| Formula | Symmetry | Case | Theory | Remark | Principal value of A(⁶⁹Ga) closest to zero [MHz] | Gallium-69 hyperfine parameter along the principal axis of second-strongest coupling [MHz] | ⁶⁹Ga principal hyperfine coupling constant (largest in magnitude) [MHz] |
|---|---|---|---|---|---|---|---|
| wurtzite gallium nitride | - | Cd_Ga–V_N, charge +1, spin 1/2, about Cs symmetry, nucleus: Ga with 3 N at 1.89 Å, 3.24 Å from the atom with the most spin | HSE06 | this charge is never the stable one; the isotropic part lacks core polarization | 12.6 | -45.2 | -45.2 |
| zinc-blende gallium arsenide | - | N_As–O_As, charge 0, spin 1/2, about Cs symmetry, nucleus: Ga with 1 N at 2.07 Å and 2 As at 2.55 Å, with the most spin | HSE06 | this charge is never the stable one; the isotropic part lacks core polarization | 2305 | 2312 | 2518 |
| β-gallium oxide | No. 12 | V_O–V_O, charge +1, spin 1/2, on the O site with 3 Ga at a mean 1.91 Å and the O site with 3 Ga at a mean 1.87 Å, about C1 symmetry, nucleus: Ga with 4 O at 1.83 to 1.91 Å, 5.79 Å from the atom with the most spin | HSE06 | this charge is never the stable one; the isotropic part lacks core polarization | 35.8 | 36.1 | 40.5 |